First-principles data

AuCr$_2$SbO$_4$ [C2/m] | r2SCAN+U+rVV10 | computed electronic band gap 0.0 eV